At the HSE level, neutral niobium on the tungsten site (next to 4 Mo, 2 Nb and 2 W) in Nb$_{3}$W$_{3}$Mo$_{2}$ [Immm, No. 71] (32-atom host supercell, chemical potentials taken from the elemental phases) (remark: doubtful: it includes the strain energy of another functional's geometry) shows a defect formation energy of -0.04 eV.
At the GGA-PBEsol level, MgHg2S3 [Cmc21] shows an E$_{form}$ of -0.59 eV per atom.
According to GGA-PBEsol, Sr$_{4}$MgZnSbAs$_{3}$ [Cm, No. 8] has an E$_{form}$ of -0.97 eV per atom.
At the r²SCAN level, neutral yttrium on the scandium site in Y$_{3}$Sc$_{2}$InN$_{6}$ [P$\bar{3}$m1, No. 164] (36-atom host supercell, chemical potentials taken from the elemental phases) shows a defect formation energy of 0.30 eV.